Calculated properties

LaAgOS (lanthanum silver oxysulfide) in Cmme / vdW-DF2 / formation energy per atom -2.28 eV per atom
CsPbSe3 in P-1 / PET-MAD-S 1.6+D3(BJ) (machine-learned potential) / formation energy per atom -0.67 eV per atom
Mg6PtGa2 in P-62m / optB88-vdW (remark: doubtful: it includes the strain energy of another functional's geometry) / formation energy per atom -0.38 eV per atom
InGa2N2As in Imm2 / DFT (PBEsol) / formation energy per atom -0.20 eV per atom
Ti2IrNi3 in R-3m / AM05 / formation energy per atom -0.45 eV per atom
Cd6S3SeTe2 in C2/m / PET-OMat-S (machine-learned potential) / formation energy per atom -0.40 eV per atom
Sn5Ge4Si3 in Cm / HSE06 hybrid DFT / formation energy per atom 0.15 eV per atom
Ba2CuO2F in R-3m / HSE06 hybrid DFT / formation energy per atom -2.47 eV per atom
ordered AlTe0.5S0.5 in C2/m / r2SCAN+D3(BJ) / formation energy per atom -0.70 eV per atom
Ca2MgCdO4 in Cmmm / DFT (PBEsol) / formation energy per atom -2.43 eV per atom
NaInTe2 in C2 / PET-MAD-S 1.6 (machine-learned potential) / formation energy per atom -0.74 eV per atom
Zn7Al in Fm-3m / DFT (PBEsol) / formation energy per atom 0.03 eV per atom
W7Cu in C2/m / AM05 (remark: doubtful: it includes the strain energy of another functional's geometry) / formation energy per atom 0.19 eV per atom
Ti4B3C in Cm / r2SCAN meta-GGA / formation energy per atom -0.85 eV per atom
Al2Ga2SnAs2Se in C2 / DFT (PBEsol) / formation energy per atom -0.27 eV per atom
GeSc4STe6 in P-3m1 / optPBE-vdW / formation energy per atom -1.11 eV per atom